Ga$_{5}$Al$_{2}$As$_{4}$Sb$_{3}$ (P1), neutral As vacancy (site 2 of 4), 42-atom cell, from the pure elements | r2SCAN+D3(BJ) (remark: doubtful: it includes the strain energy of another functional's geometry) | energy of formation: 3.56 eV
Ta$_{5}$Ru(1 1 0) surface (P4/mmm), 6.8 Å film | r2SCAN+SOC | E$_{vac}$ − E$_{F}$: 4.68 eV
Sc$_{4}$Cu$_{2}$ZnAl(11$\bar{2}$0) surface (R$\bar{3}$m), 9.3 Å film | r2SCAN meta-GGA | E$_{surf}$: 1.39 J/m2
BaSrPtZn(11$\bar{2}$0) surface (R3m), 6.7 Å film | GGA-PBEsol | E$_{surf}$: 0.65 J/m2